Calculated properties

We ran r2SCAN+rVV10 on Zn3SnSe5 (space group Pmma) and found that its magnetization M is 0.00 Bohr magnetons per atom.

When Cr2Se2S (space group Pbcn) is calculated with HSE06, the calculated smallest valence-to-conduction band separation at the same k-point is 0.92 eV.

When YMnInO₅ (space group Cm) is calculated with r2SCAN+U, the V/N is 11.8 Å3/atom.

When WMo2N6 (space group P-1) is calculated with r2SCAN, the calculated band gap is 0.00 eV.

When TaNb₃Mn₈AlSn₃ (space group Pm3̄m) (double counting: fixed, bands: r2scan, kelvin: 600) is calculated with r2SCAN+DMFT at 600 K with a fixed double counting, paramagnetic, the charge gap of the paramagnetic DMFT solution is 0.0 eV, the largest long-time local moment (z component, paramagnetic DMFT) is 0.99 μB and the largest instantaneous local magnetic moment along one axis from DMFT is 2.19 μB.

When boric oxide (space group I2₁3) is calculated with r2SCAN+rVV10, the magnetization M is 0.00 Bohr magnetons per atom.

When MgSi3 (space group P-3) is calculated with r2SCAN, the D_calc is 2.19 g/cm³, the energy above the convex hull of competing phases is 109 meV per atom and the cohesive energy (E_coh) is 3.90 eV per atom.

We ran r2SCAN on Lu₂RuO₆ (space group C2/c) and found that its D_calc is 8.36 g/cm³, its energy above the convex hull of competing phases is 22 meV per atom and its cohesive energy (E_coh) is 6.13 eV per atom.

When TiAlB₄ (space group Immm) is calculated with r2SCAN, the rigidity modulus is 192 GPa and the elastic modulus is 449 GPa.

We ran r2SCAN on ScNb₂Se (space group P4/nmm) and found that its bulk elastic modulus is 58 GPa.

When Al₃CrO₆ (space group P321) is calculated with r2SCAN+U, the V/N is 8.8 Å3/atom.

When Sr₃Nb₂CS₄ (space group Pm) is calculated with r2SCAN, the calculated band gap is 0.00 eV.